Simulation summary

1. SiO2 (amorphous, dried, strained and exposed Si, free OH: 1.4/nm²), surface O atom (bonded to 2 Si, and to Zr of the adsorbate; 0.7 Å below the adsorbate-free surface's top heavy atom) beside intact adsorbed Zr(NMe2)4, at a coverage of 0.69/nm²: r²SCAN+rVV10 (remark: one small patch, and a learned potential made the glass; the surface is metastable, as it has a lower form) min. O-Si bond distance 1.69 Å, d_max(O–Si) 1.94 Å, O(surface)-Zr(adsorbate) bond distance 2.07 Å